HSE06 at r2SCAN's lattice run on zinc-blende gallium monophosphide, N at the P position adjacent to the P vacancy, charge -1, C1 symmetry finished: average distance between the defect N and its 4 neighbouring Ga atoms in a supercell of 64 lattice sites sampled at a single k-point = 2.048 Å